## diamond cubic silicon, complex formed by an Au substitutional and a Ga substitutional, charge -1, spin 1/2, about Cs symmetry, nucleus: Si with 3 Si at 2.32 to 2.37 Å and 1 Au at 2.39 Å, with the most spin, mean of 2 alike
r2SCAN on HSE06 geometries results
remark: the isotropic part lacks core polarization
²⁹Si Fermi contact term: -105 MHz
²⁹Si dipolar hyperfine coupling T (A∥ = a_iso + 2T): -21.9 MHz

## 4H-silicon carbide, complex formed by a Ga-for-Si substitution and a Mg-for-Si substitution, 4H polytype, charge -1, spin 1, on the hexagonal site of Si and the quasi-cubic site of Si, about C1 symmetry, nucleus: Si with 4 C at 1.81 to 1.89 Å, 1.81 Å from the atom with the most spin
DFT-HSE06 results
remark: the ground state is unsure; the isotropic part lacks core polarization
²⁹Si Fermi contact term: 16.6 MHz
²⁹Si dipolar hyperfine coupling T (A∥ = a_iso + 2T): -0.39 MHz

## β-silicon nitride, complex formed by a Si antisite on the N site and a Ti-for-Si substitution, charge +3, spin 1, on the N site with 3 Si at a mean 1.74 Å, about Cs symmetry, nucleus: Si with 4 N at 1.70 to 1.79 Å, 3.13 Å from the atom with the most spin, mean of 2 alike
r2SCAN on HSE06 geometries results
remark: the isotropic part lacks core polarization
²⁹Si Fermi contact term: -2.36 MHz
²⁹Si dipolar hyperfine coupling T (A∥ = a_iso + 2T): -0.44 MHz

## α-quartz silicon dioxide, complex formed by a Ge-for-Si substitution and a Zr-for-Si substitution, charge -1, spin 1/2, about C1 symmetry, nucleus: Si with 4 O at 1.59 to 1.64 Å, 3.08 Å from the atom with the most spin
PBEsol on HSE06 geometries results
remark: a lower, rearranged state exists; the isotropic part lacks core polarization
²⁹Si Fermi contact term: -23.0 MHz
²⁹Si dipolar hyperfine coupling T (A∥ = a_iso + 2T): -2.30 MHz

## cubic boron nitride, complex formed by a Si-for-B substitution and a H interstitial, charge +1, spin 1/2, about C3v symmetry, nucleus: Si with 1 H at 1.63 Å and 4 N at 1.70 Å, part of the defect, 1.63 Å from the atom with the most spin
PBEsol on HSE06 geometries results
remark: this charge is never the stable one; the isotropic part lacks core polarization
²⁹Si Fermi contact term: 4.42 MHz
²⁹Si dipolar hyperfine coupling T (A∥ = a_iso + 2T): -8.35 MHz

## hafnon (hafnium orthosilicate), complex formed by a Si antisite on the Hf site and a Si antisite on the Hf site, charge +3, spin 3/2, about C1 symmetry, nucleus: Si with 4 O at 1.60 to 1.71 Å, part of the defect, 7.06 Å from the atom with the most spin
r2SCAN on HSE06 geometries results
remark: the isotropic part lacks core polarization
²⁹Si Fermi contact term: 0.13 MHz
²⁹Si dipolar hyperfine coupling T (A∥ = a_iso + 2T): -0.07 MHz

## zircon (ZrSiO4), complex formed by a F-for-O substitution and the Zr vacancy, charge 0, spin 1/2, about C1 symmetry, nucleus: Si with 4 O at 1.60 to 1.69 Å, 1.69 Å from the atom with the most spin
PBEsol on HSE06 geometries results
remark: this charge is never the stable one; the isotropic part lacks core polarization
²⁹Si Fermi contact term: 29.2 MHz
²⁹Si dipolar hyperfine coupling T (A∥ = a_iso + 2T): -0.67 MHz

## zinc-blende Si0.5Ge0.5 [F-43m, no. 216], W interstitial, an ordered alloy, charge +1, spin 1/2, about C3v symmetry, nucleus: Si with 4 Ge at 2.40 to 2.43 Å and 1 W at 2.52 Å, 2.52 Å from the atom with the most spin
DFT-HSE06 results
remark: sensitive to the k-mesh; rough, as it's sensitive to the k-mesh; the isotropic part lacks core polarization
²⁹Si Fermi contact term: 50.5 MHz
²⁹Si dipolar hyperfine coupling T (A∥ = a_iso + 2T): 0.00 MHz

## A-lanthana, complex formed by a N-for-O substitution and a Si-for-La substitution, charge +3, spin 1/2, on the O site with 4 La at a mean 2.39 Å, about C1 symmetry, nucleus: Si with 3 O at 1.63 to 1.64 Å and 1 N at 1.82 Å, part of the defect, 1.82 Å from the atom with the most spin
r2SCAN on HSE06 geometries results
remark: the isotropic part lacks core polarization
²⁹Si Fermi contact term: 26.9 MHz
²⁹Si dipolar hyperfine coupling T (A∥ = a_iso + 2T): -1.02 MHz

## orthorhombic Si2N2O (disilicon dinitride oxide) [Cmc21, no. 36], complex formed by a P-for-Si substitution and a P-for-Si substitution, charge -1, spin 1/2, about C1 symmetry, nucleus: Si with 1 O at 1.62 Å and 3 N at 1.71 to 1.74 Å, 2.63 Å from the atom with the most spin
DFT-HSE06 results
remark: this charge is never the stable one; the isotropic part lacks core polarization
²⁹Si Fermi contact term: -9.66 MHz
²⁹Si dipolar hyperfine coupling T (A∥ = a_iso + 2T): -1.23 MHz